{"compound": "trigonal KY2AsTe2", "space_group": "P-3m1", "method": "r2SCAN+rVV10", "shear modulus [GPa]": 29, "Young's modulus [GPa]": 71}